Computed values

We ran PET-OMAD-S (machine-learned potential) on Ge₂Si in I-4m2 and found that its average volume per atom is 22 Å^3/atom.
We ran DFT-LDA on PbLaO₂Br in I4mm (ε_biax = +2% in the (001) plane) and found that its computed direct gap Eg,dir is 2.847 eV.